Formula & Case & Functional & Remark & Position of the +1/-1 level above the valence-band top of orthorhombic Hf0.5Zr0.5O2 [eV] \\
\hline
interstitial hydrogen close to the interface of o-Hf0.5Zr0.5O2(100) with amorphous SiO2 & 2.7 Å into the amorphous SiO2 from interface 2, bonded to 1 O at charge +1, bonded to 1 Si + 1 Zr at charge -1 & HISS & one site in one model; its depth differs with its charge; the same calculation in HSE06 missed its lab check & 5.21 \\